MoF adsorbed on silicon-terminated Mo₃Si(110) after deposition of 14.8 at./nm² of silicon, 1.35 nm² cell; rev-vdW-DF2 (remark: the surface itself rearranges; the layer has a lower arrangement that the search missed); shortest Mo–Si bond length between adsorbate and surface: 2.41 Å; minimum Mo-Mo bond length between adsorbate and surface: 3.31 Å; d(Mo–F) in the adsorbate: 1.90 Å